Simulation summary

According to DFT-PBEsol, Cd₄SeSTe₂ in Pm has a Cd₂SeTe–Cd₂STe mixing energy (R3m endmembers as reference) of 0.276 meV per atom.